Calculated properties

formula & system & functional & remark & log10 of the unblocked reaction probability per gas-surface encounter at 300 °C (no blocking by the layer) \\
\hline
reaction Ru(C2H5)Cp(CO)2* → Ru(cyclo[CCHCHCHCH])(C2H5)(CO)2* + H* on Ru(0001) precovered with 3.1 C2H5 per nm² & 1.59 nm² cell & harmonic transition-state theory on optB88-vdW//rev-vdW-DF2 & the same calculation in rev-vdW-DF2 missed its lab check on clean surfaces' barriers; any barrier to entering the layer is left out; may be too fast, as any rise to the separated fragments isn't counted & 0.0 \\
CH$_{3}$CH$_{2}$OH* → CH$_{3}$CH$_{2}$O* + H* on Rh(111) with 1.3 hfac ligands per nm² preadsorbed & 1.57 nm² cell, hfac: hexafluoroacetylacetonate & harmonic transition-state theory on r2SCAN+rVV10//rev-vdW-DF2 & the same calculation in rev-vdW-DF2 missed its lab check on clean surfaces' barriers; any barrier to entering the layer is left out; the slab's lower magnetic state isn't used & -0.6 \\
CH$_{3}$CH$_{2}$I* dissociating into C$_{2}$H$_{5}$* and I* on Mo (110) precovered with 1.1 methylbenzene per square nanometre & 1.75 nm² cell & harmonic transition-state theory on RPBE//rev-vdW-DF2 & any barrier to entering the layer is left out; further bonds break past the saddle & -1.3 \\
reaction Ir(cod)(Cp)* → Ir(cod)* + (Cp)* on Ir(111) precovered with 5.6 CO per nm² & 1.61 nm² cell, cod: 1,5-cyclooctadiene & harmonic transition-state theory on rev-vdW-DF2 & this method missed its lab check on clean surfaces' barriers; the path may rise further; any barrier to entering the layer is left out; only an estimate, as no saddle converged; may be too fast, as any rise to the separated fragments isn't counted & -1.3 \\